First-principles data

formula	system	functional	remark	largest N–Hf–N bond angle [degrees]
gaseous HfEt(NMe2)3⁻	doublet, anion of: tris(dimethylamido)(ethyl)hafnium	ωB97X-D3(BJ)	the ion is at best metastable	158